Simulation summary

Q: What does PET-OMat-S (machine-learned potential) give for GaIn2PAs2 (space group Imm2)?
A: The average volume per atom is 26.5 A^3/atom.

Q: What does PBE+D3(BJ) give for inverse perovskite SnSr3O ([110] axis strained by -3%, remaining dimensions unchanged)?
A: The strain energy per atom is 8.098 meV atom⁻¹ and the tension-positive uniaxial stress is -3.340 GPa.